{"formula": "Ti₅Ca₂O₉", "sg": "#2", "xc": "r2SCAN+U", "density [g/cm³]": 4.37, "energy above competing phases [meV/atom]": 22}
{"formula": "VSc₂O₅", "sg": "#1", "xc": "r2SCAN+U", "remark": "the magnetic order is undecided", "largest atomic moment [μB]": 1.47, "magnetisation [T]": 0.13}
{"formula": "NaOH·H₂O", "sg": "#61", "xc": "r2SCAN+rVV10", "exfoliation energy [meV/Å²]": 17.7}
{"formula": "In2V2O7", "sg": "Fd-3m", "xc": "r2SCAN+U", "magnetic moment [μB/atom]": 0.18}
{"formula": "CrAsO₄", "sg": "#109", "xc": "HSE06 hybrid DFT", "computed least direct gap [eV]": 2.60, "density [g/cm³]": 5.57, "energy above competing phases [meV/atom]": 36}
{"formula": "BeHg₃S₄", "sg": "#121", "case": "(0 0 1) facet", "xc": "r2SCAN meta-GGA", "ionization potential [eV]": 5.78}
{"formula": "Ir₂Ru₃V", "sg": "#63", "case": "(1 1 0) facet", "xc": "r2SCAN meta-GGA", "surface energy [J/m2]": 2.99}
{"formula": "PtVO4", "sg": "I41md", "xc": "HSE06 hybrid DFT", "computed least direct gap [eV]": 2.38, "computed band gap with spin-orbit coupling [eV]": 2.08}
{"formula": "NiMg₂Sc", "sg": "#63", "case": "(0 1 0) facet, slab: large", "xc": "RPBE", "adsorption energy of H by RPBE [eV]": -0.09, "adsorption energy of CO by RPBE [eV]": -0.41, "adsorption energy of H less that of CO by RPBE [eV]": 0.32}
{"formula": "ZnZr₃C", "sg": "#63", "xc": "r2SCAN meta-GGA", "volume [Å³/atom]": 17.8}
{"formula": "Hf₈C₄N₃", "sg": "#12", "xc": "r2SCAN+rVV10", "formation energy [eV/atom]": -1.47}
{"formula": "BiRhSb", "sg": "#14", "case": "(1 1 1̄) facet", "xc": "r2SCAN meta-GGA", "surface energy [J/m2]": 0.97}
{"formula": "Fe₄MnAs₄", "sg": "#87", "xc": "r2SCAN meta-GGA", "shear modulus [GPa]": 63, "Young's modulus [GPa]": 152}
{"formula": "RhFe₂B₂", "sg": "#65", "xc": "r2SCAN meta-GGA", "volume [Å³/atom]": 9.6}
{"formula": "W7Zn", "sg": "C2/m", "case": "(001) surface", "xc": "r2SCAN meta-GGA", "remark": "on (001), next to Zn", "barrier to splitting gaseous H2 in r2SCAN [eV]": 1.19, "energy of H2's fragments side by side in r2SCAN [eV]": 0.17, "transition-state energy for splitting H2 in r2SCAN [eV]": 1.19}
{"formula": "TiGeSb6Te12", "sg": "P3m1", "xc": "r2SCAN+rVV10", "formation energy [eV/atom]": -0.21}
{"formula": "Zn₁₂NaK₃O₁₄", "sg": "#6", "xc": "r2SCAN+rVV10", "volume [Å³/atom]": 12.8}
{"formula": "Ir₈Ni₁₃Si₂B₆", "sg": "#225", "xc": "r2SCAN meta-GGA", "volume [Å³/atom]": 10.8}
{"formula": "Pr₁₂N₇F₂", "sg": "#12", "case": "(0 0 1) facet", "xc": "RPBE", "remark": "on (001), next to Pr", "barrier to splitting gaseous N2 in RPBE [eV]": 0.57, "barrier to splitting adsorbed N2 in RPBE [eV]": 1.79, "transition-state energy for splitting N2 in RPBE [eV]": 0.57, "energy of N2's fragments side by side in RPBE [eV]": -0.47}
{"formula": "Magnéli phase Ti6O11", "sg": "P-1", "case": "neutral O vacancy, O-rich", "xc": "r2SCAN+U", "formation energy [eV]": 5.56}
{"formula": "Ti₆NaO₁₁", "sg": "#12", "xc": "r2SCAN meta-GGA", "remark": "the magnetic order is undecided", "largest atomic moment [μB]": 0.27, "magnetisation [T]": 0.09, "size of the spin polarisation at Fermi level [%]": 84, "lead of parallel spins over the best other order [meV per magnetic atom]": 1.3}
{"formula": "Cd2SbBr2", "sg": "P21", "xc": "HSE06 hybrid DFT", "computed least direct gap [eV]": 1.99, "computed band gap with spin-orbit coupling [eV]": 1.71}
{"formula": "Al2SnS4", "sg": "P43212", "xc": "r2SCAN+rVV10", "shear modulus [GPa]": 22, "Young's modulus [GPa]": 52}
{"formula": "BeZn₃Te₄", "sg": "#121", "xc": "G0W0 from r2SCAN (with r2SCAN's spin-orbit coupling added)", "computed least direct gap by G0W0 with spin-orbit coupling [eV]": 2.82, "computed excess of the least direct gap over the band gap by G0W0 with spin-orbit coupling [eV]": 0.00}